First-principles data

Ru(0001) (bare) versus SiOCH, represented by methylated amorphous SiO$_2$ with 2.8 Si–CH$_3$ and 1.4 OH per nm², initial uptake of bis(2,4-dimethylpentadienyl)ruthenium after the inhibitor acetylacetone (enol) (100 Pa; a layer with a one-molecule gap in each cell wherever it stays), partial pressure of the precursor: 10 Pa; transition-state theory on r2SCAN+rVV10 (no better than guessing on published processes) (remark: this method missed its lab check on sticking probabilities; first steps on ideal surfaces, not a film's selectivity; one patch of a glass that a learned potential made; the slab may have a lower form; this approach missed its lab check on selectivity; uptake on Ru(0001) may be too high; uptake on SiOCH may be too low); log10[uptake rate on Ru(0001) / uptake rate on SiOCH] at 150 °C: 10.4; log10[uptake rate on Ru(0001) / uptake rate on SiOCH] at 250 °C: 8.1; log10[uptake rate on Ru(0001) / uptake rate on SiOCH] at 350 °C: 6.5